{"formula": "RuFeP₄", "sg": "P2/m, no. 10", "xc": "LDA", "remark": "doubtful: it includes the strain energy of another functional's geometry", "energy of formation [eV/atom]": -0.69}
{"formula": "Ga₃Al₂B₃P₈", "sg": "P222, no. 16", "case": "neutral interstitial O atom (Oᵢ), supercell of 32 atoms", "xc": "LDA", "calculated widest gap near the Fermi level [eV]": 0.938, "calculated gap between filled and empty levels [eV]": 0.938}
{"formula": "copper(II) oxide", "sg": "P4₂/mmc, no. 131", "case": "substitutional Ge impurity at the O site (Ge_O), 1 out of 16", "xc": "HSE06", "substitution energy [eV]": 1.53}
{"formula": "wurtzite zinc(II) oxide", "case": "substitutional As impurity at the Zn site (As_Zn), 1 out of 24", "xc": "r2SCAN+rVV10", "substitution energy [eV]": 3.54}
{"formula": "Li₂CdSb(110)", "sg": "Fm3̄m, no. 225", "case": "t_film = 4.7 Å", "xc": "r2SCAN", "surface energy [J/m2]": 0.46}
{"formula": "LaScNiP₂", "sg": "P6₃mc, no. 186", "xc": "MS0", "remark": "doubtful: the average over energy may be far from the value at the Fermi level itself, and can even change the other way", "density of states within about 0.4 eV of the Fermi level [states/eV per atom]": 0.192}
{"formula": "Fe2CoNiPt2", "sg": "Amm2", "xc": "PBEsol", "volume [Å³/atom]": 12.5}
{"formula": "terbium vanadate", "sg": "I4₁/amd, no. 141", "xc": "PBEsol", "net moment [μB/atom]": 1.00}
{"formula": "Ag2SiSe3", "sg": "P21/c", "case": "(010) surface, 10.3 Å film", "xc": "r2SCAN", "calculated band gap [eV]": 1.87}
{"formula": "TiSn2S2Se4", "sg": "C2/m", "case": "sheet, 1 layer", "xc": "rVV10", "energy of formation [eV/atom]": -0.48}
{"formula": "Ba₃As", "sg": "R3̄m, no. 166", "xc": "PBEsol", "energy of formation [eV/atom]": -0.60}
{"formula": "NaBaNb₂O₆", "sg": "P4/mmm, no. 123", "xc": "PBEsol+DMFT", "calculated band gap [eV]": 0.00}
{"formula": "Sr₂Ag₃ZnAl₄", "sg": "C222, no. 21", "case": "substitutional Au impurity at the Ag site (Au_Ag) (4-fold site), 1 out of 9", "xc": "PBEsol", "density of states within about 0.4 eV of the Fermi level [states/eV per atom]": 0.463}
{"formula": "Ta5S8", "sg": "C2/m", "case": "sheet, 1 layer", "xc": "LDA", "density of states within about 0.2 eV of the Fermi level [states/eV per atom]": 0.300}
{"formula": "TiPt3CuAg", "sg": "Pm", "xc": "PBEsol", "volume [Å³/atom]": 14.6}
{"formula": "YAuAgAl(110)", "sg": "F4̄3m, no. 216", "case": "t_film = 7.1 Å", "xc": "optB88-vdW", "remark": "doubtful: it includes the strain energy of another functional's geometry", "surface energy [J/m2]": 1.28}